Computed values

Compound, Symmetry, Case, Theory, Remark, Result
ordered Mg₀.₄Cd₀.₆S, Imm2, "neutral cadmium vacancy defect (VCd) (site 1 of 2), 30 atoms/cell", r2SCAN+D3(BJ), "doubtful: the moment doesn't fit the electron count, so bands are partly filled on this k-mesh", total spin magnetic moment of the cell 1.667 μ_B; highest spin magnetic moment among all atomic sites 0.289 μ_B
MnO2, -, "(001) film, about 10 Å thick, with Se for the outermost O", BEEF-vdW, -, work function Φ 5.6 eV
Hf₂CSb, R3̄m, "substitutional germanium impurity at the antimony site (GeSb), 1 of 7 replaced", r2SCAN, -, a 3.412 Å; lattice constant c 20.70 Å; mean dopant-site bond length (CN = 12) 3.176 Å; change in average atomic volume -1.174 %
MgCd₂Zn₃Se₆, Cm, "neutral zinc vacancy defect (VZn) (site 3 of 3), relative to the pure elements, supercell of 36 atoms", PBEsol, doubtful, E_f 3.4 eV
GaB2P3, Imm2, "(100) surface, 6.7 Å film", SevenNet-l3i5 (machine-learned potential), -, surface energy γ 1.0 J/m^2
Ta2MoAlN2, P21/m, "W substituting for Ta (site 1 of 2), 1 in 8", r2SCAN, -, a 5.915 Å; b lattice parameter 3.110 Å; lattice constant c 7.945 Å; mean dopant-site bond length (CN = 5) 2.208 Å; change in average atomic volume -0.490 %
KLaTi₂O₆, C2/m, -, DD-r2SCANH, -, calculated widest gap in the density of states around EF 6.574 eV; calculated energy of the lowest unoccupied state relative to the highest occupied state 6.574 eV
Hf₂ZrNbN₄ (112̄0) surface, P6̄m2, film 7.7 angstroms in thickness, r2SCAN+SOC, doubtful: it includes the strain energy of another functional's geometry, surface energy γ 2.5 J/m^2
W₂Al, -, "slab model of the (112̄0) surface, slab thickness ca. 13 Å, Miller indices {110} in the underlying cubic lattice, Cu substitution at the outermost Al positions", PBEsol, -, work function Φ 4.9 eV
MgCd₂SSe₂ (1 0 0) surface, Cmc2₁, film 12.6 angstroms in thickness, HSE06, -, calculated bandgap energy 2.9 eV
TiTaAlN (112̄0) surface, P6̄m2, film 7.5 angstroms in thickness, r2SCAN+SOC, doubtful: it includes the strain energy of another functional's geometry, surface energy γ 2.4 J/m^2
MgScTiS4, Imma, "F substituting for S (next to 1 Mg, 1 Sc and 2 Ti), 12.5% F", vdW-DF2, -, density of states N(E) averaged over approximately EF ± 0.4 eV 0.452 states/eV per atom; spin polarization near the Fermi level 43.94 %; total spin magnetic moment of the cell 2.909 μ_B; highest spin magnetic moment among all atomic sites 1.046 μ_B